{"compound": "Cu6Sn5 (001) grown on SrSiO3 (100), coincidence cell 2", "method": "r²SCAN+rVV10", "remark": "this method failed a lab check: work of separation", "work per unit area to separate the interface into two free surfaces [J m⁻²]": 0.863}
{"compound": "R-3m Ba3As2O8(0001) on R-3c Al2O3(0001)", "method": "r²SCAN+rVV10 with HSE06 band edges", "valence band offset of Ba3As2O8 with respect to Al2O3 [eV]": 0.00178, "conduction band offset of Ba3As2O8 with respect to Al2O3 [eV]": -1.92}
{"compound": "a-Al2O3 covered by Fe3Tc", "method": "r2SCAN meta-GGA", "remark": "a learned potential made the glass; this method failed a lab check: effective work function on HfO₂", "effective work function (EWF) [eV]": 4.32}
{"compound": "KMnF3 (100) grown on GaSb (100)", "method": "r²SCAN+rVV10 with HSE06 band edges", "valence band offset of KMnF3 with respect to GaSb [eV]": -2.69, "conduction band offset of KMnF3 with respect to GaSb [eV]": 1.77}
{"compound": "SiS2 (010) grown on SrTiO3 (100)", "method": "r²SCAN+rVV10", "work per unit area to separate the interface into two free surfaces [J m⁻²]": 0.420, "shortest film–substrate distance [Å]": 2.82, "interface dipole potential step ΔV [eV]": -0.940}
{"compound": "PaN (protactinium mononitride)", "space_group": "#225", "method": "r2SCAN meta-GGA", "formation energy from the elements [eV per atom]": -1.78}
{"compound": "Pd9TaY2", "space_group": "#123", "method": "r2SCAN meta-GGA", "compression modulus [GPa]": 160}
{"compound": "CN3Ti4", "space_group": "#166", "method": "r2SCAN meta-GGA", "compression modulus [GPa]": 288}
{"compound": "Na2O (111) grown on MoSe2 (0001)", "method": "r²SCAN+rVV10 with HSE06 band edges", "valence band offset of Na2O with respect to MoSe2 [eV]": 0.282, "conduction band offset of Na2O with respect to MoSe2 [eV]": 2.47}
{"compound": "NaCl (110) grown on CeO2 (110)", "method": "r²SCAN+rVV10 with HSE06 band edges", "valence band offset of NaCl with respect to CeO2 [eV]": 0.123, "conduction band offset of NaCl with respect to CeO2 [eV]": 3.33}
{"compound": "Na (100) grown on VB2 (10-12)", "method": "r²SCAN+rVV10", "work per unit area to separate the interface into two free surfaces [J m⁻²]": 1.72, "shortest film–substrate distance [Å]": 2.68, "contact potential difference Φ(Na) − Φ(VB2) [eV]": -2.46}
{"compound": "SrNbO3 (100)/CdTe (110)", "method": "r²SCAN+rVV10 with HSE06 band edges", "remark": "this method failed a lab check: a barrier's change between two metals on one substrate", "n-type barrier height [eV]": 0.432, "p-type barrier height [eV]": 0.859}
{"compound": "Mg3P2 (110) grown on CuInSe2 (110)", "method": "r²SCAN+rVV10", "work per unit area to separate the interface into two free surfaces [J m⁻²]": 1.45, "shortest film–substrate distance [Å]": 2.23, "interface dipole potential step ΔV [eV]": -0.645}
{"compound": "Ag (111) grown on YAlO3 (110), coincidence cell 3", "method": "r²SCAN+rVV10", "remark": "this method failed a lab check: work of separation", "work per unit area to separate the interface into two free surfaces [J m⁻²]": 0.688}
{"compound": "P2/c InTaO4(010) on P3221 SiO2(10-10)", "method": "r²SCAN+rVV10", "shortest film–substrate distance [Å]": 1.69}
{"compound": "PbSe (100) grown on KCl (100)", "method": "r²SCAN+rVV10", "work per unit area to separate the interface into two free surfaces [J m⁻²]": 0.439, "shortest film–substrate distance [Å]": 3.26, "interface dipole potential step ΔV [eV]": 0.847}
{"compound": "SrMg2As2 (0001) grown on WSe2 (0001)", "method": "r²SCAN+rVV10", "work per unit area to separate the interface into two free surfaces [J m⁻²]": 0.388, "shortest film–substrate distance [Å]": 3.01, "interface dipole potential step ΔV [eV]": -0.0959}
{"compound": "ScNi2 (111) grown on TaS2 (0001)", "method": "r²SCAN+rVV10", "work per unit area to separate the interface into two free surfaces [J m⁻²]": 2.77, "shortest film–substrate distance [Å]": 2.15, "contact potential difference Φ(ScNi2) − Φ(TaS2) [eV]": -2.34}
{"compound": "vertical MoxW1−xS2 (x = 0.25)/PtTeS heterostructure of monolayers", "method": "r²SCAN+rVV10", "E_bind [meV/Å²]": 16.6, "vertical distance between the layers [Å]": 3.32, "potential step due to the interface dipole [eV]": -0.135}
{"compound": "Fd-3m Gd2Ti2O7(110) on F-43m InP(110)", "method": "r²SCAN+rVV10 with HSE06 band edges", "remark": "4f levels left out", "valence band offset of Gd2Ti2O7 with respect to InP [eV]": -2.72, "conduction band offset of Gd2Ti2O7 with respect to InP [eV]": 0.388}
{"compound": "MgS/ZnSe on ZnSe(110)", "method": "HSE06+SOC", "conduction band offset of ZnSe with respect to MgS [eV]": -0.594, "valence band offset of MgS with respect to ZnSe [eV]": -1.62, "calculated bandgap of MgS [eV]": 4.54, "calculated bandgap of ZnSe [eV]": 2.32}
{"compound": "MnNi2", "space_group": "#65", "method": "r2SCAN meta-GGA", "ρ [g/cc]": 8.30, "formation energy ΔEcp relative to the most competing phases [meV per atom]": 39, "atomization energy per atom [eV per atom]": 4.37, "D(EF) [per eV per atom]": 0.54}
{"compound": "SrGd2O4 (001) grown on BaSnO3 (110)", "method": "r²SCAN+rVV10", "work per unit area to separate the interface into two free surfaces [J m⁻²]": 1.78, "shortest film–substrate distance [Å]": 2.03, "interface dipole potential step ΔV [eV]": -0.450}
{"compound": "AcBr3 (11-20) grown on trigonal SiO2 (10-11), coincidence cell 2", "method": "r²SCAN+rVV10 with HSE06 band edges", "valence band offset of AcBr3 with respect to SiO2 [eV]": 1.51, "conduction band offset of AcBr3 with respect to SiO2 [eV]": -1.43}
{"compound": "RuP2 (101) grown on monoclinic Ga2O3 (100), coincidence cell 2", "method": "r²SCAN+rVV10", "work per unit area to separate the interface into two free surfaces [J m⁻²]": 0.771, "shortest film–substrate distance [Å]": 2.53, "interface dipole potential step ΔV [eV]": 0.480}
{"compound": "vertical MoSe2/PdSe2 heterostructure of monolayers", "method": "r²SCAN+rVV10 with HSE06 band edges", "remark": "this method failed a lab check: barrier for holes", "valence band offset of PdSe2 with respect to MoSe2 [eV]": -0.328}
{"compound": "RbHoO2 (10-14) grown on TiO2 (101) (I41/amd)", "method": "r²SCAN+rVV10", "work per unit area to separate the interface into two free surfaces [J m⁻²]": 0.885, "shortest film–substrate distance [Å]": 1.76, "interface dipole potential step ΔV [eV]": -2.29}
{"compound": "tetragonal BaTiO3 (100) grown on PbBi2S4 (001)", "method": "r²SCAN+rVV10 with HSE06 band edges", "valence band offset of BaTiO3 with respect to PbBi2S4 [eV]": -1.38, "conduction band offset of BaTiO3 with respect to PbBi2S4 [eV]": 0.622}
{"compound": "Ir (100) grown on ZnGa2O4 (100)", "method": "r²SCAN+rVV10", "shortest film–substrate distance [Å]": 2.01}
{"compound": "Fm-3m Rb2PtCl6(111) on Fm-3m CaF2(111)", "method": "r²SCAN+rVV10", "work per unit area to separate the interface into two free surfaces [J m⁻²]": 0.327, "shortest film–substrate distance [Å]": 2.68, "interface dipole potential step ΔV [eV]": -0.379}
{"compound": "vertical PtSSe/MoSTe heterostructure of monolayers", "method": "r²SCAN+rVV10 with HSE06 band edges", "remark": "this method failed a lab check: barrier for holes", "valence band offset of MoSTe with respect to PtSSe [eV]": 1.19}
{"compound": "monolayer WS2 on Cu(111)", "method": "r²SCAN+rVV10", "unrelaxed work of adhesion [J m⁻²]": 0.857, "vertical distance between the monolayer and the surface [Å]": 2.39, "WF of the contact [eV]": 4.93, "E_vac(with sheet) − E_vac(without sheet) [eV]": -0.533}